Calculated properties

Formula, System, Theory, Remark, O K-edge NEXAFS onset shift referenced to the same atom without the defect [eV], O K-edge absorption centroid shift relative to the same atom without the defect [eV]
InGaZnO4 in the amorphous state, "O atom (neighbours Ga at 1.81 Å (which has 4 O), Zn at 1.86 Å (3 O), Zn at 2.03 Å (4 O); 3.14 Å from the defect) at an O vacancy (charge 0; the missing O was bonded to 1 In, 1 Ga and 1 Zn; nearest metals In at 1.6 Å, Ga at 1.7 Å, Zn at 2.2 Å, Zn at 3.0 Å and Ga at 3.6 Å)", r²SCAN with half a core hole, such values missed their lab check; a learned potential made the glass, -0.48, 0.05